Computed values

LiIrAl2 (#225), geometry optimized at the r²SCAN level by PBEsol => Fermi velocity averaged over the Fermi surface 8.64 ×10⁵ m/s
SrAlGe (#187), geometry optimized at the r²SCAN level by r²SCAN + spin-orbit coupling (remark: the lattice has imaginary phonons at 295 K in one or more functionals) => Fermi velocity averaged over the Fermi surface 6.56 ×10⁵ m/s
Zr7As4 (#12), structure optimized with r2SCAN, axes chosen so that a > c > b by LAK => Fermi velocity averaged over the Fermi surface 2.58 ×10⁵ m/s
Ca3Al2Ge2 (#71), r²SCAN geometry, a < b < c setting by LAK => Fermi velocity averaged over the Fermi surface 5.30 ×10⁵ m/s
TiFe (#221), geometry optimized at the r²SCAN level by LAK => Fermi velocity averaged over the Fermi surface 6.00 ×10⁵ m/s
BaNi2Ge2 (#139), geometry optimized at the r²SCAN level by r²SCAN + spin-orbit coupling => Fermi velocity averaged over the Fermi surface 5.84 ×10⁵ m/s
inverse perovskite Sc3AlC, geometry optimized at the r²SCAN level by LAK => Fermi velocity averaged over the Fermi surface 2.96 ×10⁵ m/s
rutile PtO2, geometry optimized at the r²SCAN level by LAK (remark: it has a gap, or nearly one, in some functional, so may be no metal; the lattice has imaginary phonons at 295 K in one or more functionals) => Fermi velocity averaged over the Fermi surface 2.33 ×10⁵ m/s